r2SCAN run on Ti2PdNi3Al2 (P3m1) (remark: doubtful: the average over energy may be far from the value at the Fermi level itself, and can even change the other way) finished: density of states within about 0.2 eV of the Fermi level = 0.667 states/eV per atom
PBEsol run on Mg2CuAlSe4 (I-42m) finished: elastic Debye temperature = 258.2 K